Calculated properties

Pd2SiGe2 (space group Cm, monoclinic) by r²SCAN → ΔEf -0.17 eV per atom